Computed values

a free-standing (001) film of 6 cation layers cut from polar orthorhombic (Pca21) Hf0.5Zr0.5O2, polar axis c, Hf and Zr in alternate planes, 1×2 cell, with 2 × (OH⁻ added on the positive face and H⁺ added on the negative face), doped with 2 Sm for Hf and 1 O vacancy per 53 Å² cell, dopants in the middle layers
functional: one-shot HSE06 on r²SCAN+rVV10 orbitals and geometries
remark: not checked against measurements; the doped film is only metastable; includes a rearrangement of a face
Sm substitution energy, bixbyite-structure Sm₂O₃ consumed and monoclinic HfO₂ produced: -0.098 eV per Sm

m-HfO₂ (-111) slab in vacuum (P21/c, 6 cation layers), bare, doped with 2 Sm for Hf and 1 O vacancy per 44 Å² cell, dopants in the second cation layer
functional: r²SCAN+rVV10
remark: not checked against measurements; includes a move of the O vacancy to the surface
Sm substitution energy, bixbyite-structure Sm₂O₃ consumed and monoclinic HfO₂ produced: 0.369 eV per Sm
doping-induced change in the vacuum level difference (dopant-side surface minus opposite surface): -0.21 eV